DFT-PBEsol run on stannite-type CuMn2InSe4 [I-42m], -1% uniaxial strain along [110] finished: electron band mass = 0.27 mₑ
DFT-PBEsol run on ordered MgSn0.75Ge0.25Sb2 [P1] finished: harmonic average of the effective mass of holes over crystal directions = 0.112 mₑ